First-principles data

non-crystalline In-Zn oxide of metal composition In:Zn = 1:3, Zn atom (neighbours O at 1.97, 2.00 and 2.09 Å; H at 1.67 Å; nearest metal Zn at 2.88 Å; 1.67 Å from the defect) at an O vacancy with one H 2.2 Å away (charge -1; as H on metal; the missing O was bonded to 1 In and 3 Zn; the metals nearest to the vacant site are Zn at 1.6 Å, In at 1.9 Å, Zn at 2.1 Å, Zn at 2.2 Å and Zn at 3.2 Å) by r2SCAN ΔSCF (remark: not checked against measurements; a learned potential made the glass; the structure isn't a minimum in HSE06; it may ionize in a larger cell; metals trap two of the electrons, and in HSE06 such forms are almost never as stable as charge +1; without the cell's charged background, about 0.2 eV higher per unit of positive charge) => ΔEB(Zn 2p) with respect to the pristine-film Zn average 0.21 eV
amorphous InGaZnO4 (cooled at 3 K/ps), nearest metal to an H on metal at an O vacancy holding one H (charge +1) by HSE06 ΔSCF on r2SCAN geometries (remark: not checked against measurements; a learned potential made the glass; without the cell's charged background, about 0.2 eV higher per unit of positive charge; some sites include a lasting rearrangement of the glass) => site-averaged Zn 2p CLS (9 Zn sites, site BE minus mean Zn BE in the defect-free film) 0.29 eV, lowest Zn 2p binding energy shift among 9 Zn sites with respect to the Zn average in the defect-free film -0.12 eV, Zn 2p chemical shift with respect to the average Zn 2p binding energy in the defect-free film, highest of 9 sites where that atom is zinc 0.73 eV
amorphous In-Ga-Zn-O (In:Ga:Zn = 5:1:6), Zn atom (neighbours O at 1.90, 1.97, 1.99 and 2.09 Å; nearest metal Ga at 2.93 Å; 3.14 Å from the defect) at interstitial H (charge +1; as a hydroxyl; nearest metals Zn at 2.4 Å, Ga at 2.6 Å, Zn at 2.6 Å, Zn at 2.7 Å and In at 2.8 Å) by r2SCAN ΔSCF (remark: not checked against measurements; a learned potential made the glass; without the cell's charged background, about 0.2 eV higher per unit of positive charge) => ΔEB(Zn 2p) with respect to the pristine-film Zn average 0.43 eV
amorphous In-Ga-Zn-O (In:Ga:Zn = 2:1:3), Zn atom (neighbours O at 1.93, 1.93, 1.95 and 2.07 Å; nearest metal Zn at 2.71 Å; 2.78 Å from the defect) at interstitial H (charge +1; as a hydroxyl; nearest metals In at 2.7 Å, In at 2.8 Å, Zn at 2.8 Å, Zn at 2.8 Å and Ga at 3.1 Å) by r2SCAN ΔSCF (remark: not checked against measurements; a learned potential made the glass; includes a lasting rearrangement of the glass; without the cell's charged background, about 0.2 eV higher per unit of positive charge) => ΔEB(Zn 2p) with respect to the pristine-film Zn average 0.06 eV
amorphous In-Ga-Zn-O (In:Ga:Zn = 1:3:6), Zn atom (neighbours O at 1.86, 1.89 and 1.93 Å; nearest metal Ga at 2.98 Å; 3.65 Å from the defect) at interstitial H (charge +1; as a hydroxyl; nearest metals Zn at 2.2 Å, Zn at 2.4 Å, Ga at 2.4 Å, In at 2.7 Å and Zn at 2.8 Å) by r2SCAN ΔSCF (remark: not checked against measurements; a learned potential made the glass; without the cell's charged background, about 0.2 eV higher per unit of positive charge) => ΔEB(Zn 2p) with respect to the pristine-film Zn average 0.60 eV
amorphous Al2O3/amorphous In3GaZn2O8 heterostructure, Zn atom (bonded to 4 O at 1.91 to 2.00 Å; 2.4 Å from the defect's centre; 6.6 Å into the amorphous In3GaZn2O8 from the interface) at interstitial H (charge +1; 6.8 Å into the amorphous In3GaZn2O8 from the interface) in a stack by r2SCAN ΔSCF on HSE06 geometries (remark: atoms' shifts narrowly missed their lab check; one small model of the interface) => Zn 2p binding energy shift relative to the average inside the defect-free amorphous In3GaZn2O8 0.53 eV
amorphous SiO2/amorphous InGaZnO4 heterostructure, Zn atom (bonded to 4 O at 1.88 to 2.05 Å; 2.5 Å from the defect's centre; 0.6 Å into the amorphous InGaZnO4 from the interface) at interstitial H (charge +1; 0.6 Å into the amorphous SiO2 from the interface) in a stack by r2SCAN ΔSCF on HSE06 geometries (remark: atoms' shifts narrowly missed their lab check; one small model of the interface) => defect-induced shift in the Zn 2p binding energy of the same atom 1.10 eV
non-crystalline Ga-Zn oxide of metal composition Ga:Zn = 1:2, Zn atom (with a share of the trapped electrons; neighbours O at 1.96, 2.00 and 2.17 Å; nearest metal Ga at 2.47 Å; 1.97 Å from the defect) at an O vacancy (charge 0; the missing O was bonded to 1 Ga and 3 Zn; nearest metals Ga at 1.4 Å, Zn at 2.0 Å, Zn at 2.4 Å, Zn at 2.5 Å and Ga at 3.4 Å) by r2SCAN ΔSCF (remark: not checked against measurements; a learned potential made the glass; includes a lasting rearrangement of the glass) => ΔEB(Zn 2p) with respect to the pristine-film Zn average -0.20 eV
non-crystalline Ga-Zn oxide of metal composition Ga:Zn = 2:1, Zn atom (with a share of the trapped electrons; neighbours O at 2.01, 2.10 and 2.11 Å; nearest metal Ga at 2.40 Å; 1.58 Å from the defect) at an O vacancy with one H 2.5 Å away (charge -1; as H on metal; the missing O was bonded to 2 Ga and 2 Zn; the metals nearest to the vacant site are Zn at 1.6 Å, Ga at 2.1 Å, Ga at 2.2 Å, Zn at 2.4 Å and Ga at 3.6 Å) by LAK ΔSCF on r2SCAN geometries (remark: not checked against measurements; a learned potential made the glass; metals trap two of the electrons; without the cell's charged background, about 0.2 eV higher per unit of positive charge) => ΔEB(Zn 2p) with respect to the pristine-film Zn average -0.10 eV
amorphous HfO2/amorphous In3GaZn2O8 heterostructure, Zn atom (bonded to 3 O at 1.81 to 1.94 Å; 2.4 Å from the defect's centre; 1.7 Å into the amorphous In3GaZn2O8 from the interface) at an O vacancy (charge +2; 0.1 Å into the amorphous HfO2 from the interface) in a stack by HSE06 ΔSCF (remark: atoms' shifts narrowly missed their lab check; one small model of the interface; includes a wider rearrangement of the stack; atoms move off their sites) => Zn 2p binding energy shift relative to the average inside the defect-free amorphous In3GaZn2O8 1.09 eV
non-crystalline In-Zn oxide of metal composition In:Zn = 1:5, Zn atom (with a share of the trapped electrons; neighbours O at 1.95 and 1.95 Å; nearest metal In at 2.60 Å; 4.07 Å from the defect) at interstitial H (charge -1; as a hydroxyl; nearest metals Zn at 2.5 Å, Zn at 2.5 Å, Zn at 2.6 Å, Zn at 2.7 Å and In at 2.9 Å) by r2SCAN ΔSCF (remark: not checked against measurements; a learned potential made the glass; it may ionize in a larger cell; metals trap two of the electrons, and in HSE06 such forms are almost never as stable as charge +1; includes a lasting rearrangement of the glass; without the cell's charged background, about 0.2 eV higher per unit of positive charge) => ΔEB(Zn 2p) with respect to the pristine-film Zn average 0.16 eV
amorphous In-Ga-Zn-O (In:Ga:Zn = 1:2:1), Zn atom (with a share of the trapped electrons; neighbours O at 1.95, 1.97 and 2.00 Å; nearest metal In at 2.64 Å; 5.17 Å from the defect) at interstitial H (charge -1; as a hydroxyl; nearest metals In at 2.6 Å, In at 2.6 Å, Ga at 2.7 Å, Ga at 2.8 Å and Ga at 3.0 Å) by r2SCAN ΔSCF (remark: not checked against measurements; a learned potential made the glass; metals trap two of the electrons, and in HSE06 such forms are almost never as stable as charge +1; includes a lasting rearrangement of the glass; without the cell's charged background, about 0.2 eV higher per unit of positive charge) => ΔEB(Zn 2p) with respect to the pristine-film Zn average 0.09 eV